Y2Au3Ga [Pmm2] was studied in r²SCAN, where its hyperbolic window width equals 0.00 eV and its average imaginary part of the interband relative permittivity (800–2500 nm) equals 40. La2MgPd3Si4 [P-4m2, tetragonal] was studied in r²SCAN, where its hyperbolic window width equals 0.00 eV and its average imaginary part of the interband relative permittivity (800–2500 nm) equals 24. Within r²SCAN, Ta6Mo [C2/m, monoclinic] is found to have a hyperbolic window width of 0.00 eV and an average imaginary part of the interband relative permittivity (800–2500 nm) of 33. Within r²SCAN, Sr2Ir3AuGe4 [P-4m2] is found to have a hyperbolic window width of 0.00 eV and an average imaginary part of the interband relative permittivity (800–2500 nm) of 45. Within r²SCAN, Sr2RhAg [P4/mmm] is found to have a hyperbolic window width of 0.00 eV and an average imaginary part of the interband relative permittivity (800–2500 nm) of 32. Ni3Cu2Zn2 [C2/m] was studied in r²SCAN, where its hyperbolic window width equals 0.00 eV and its average imaginary part of the interband relative permittivity (800–2500 nm) equals 35. Within r²SCAN, Sr4Mg3Al [P4/mmm, tetragonal] is found to have a hyperbolic window width of 0.00 eV and an average imaginary part of the interband relative permittivity (800–2500 nm) of 21. Within r²SCAN, ScCuSi2 [Cmcm, orthorhombic] is found to have a hyperbolic window width of 0.00 eV and an average imaginary part of the interband relative permittivity (800–2500 nm) of 45.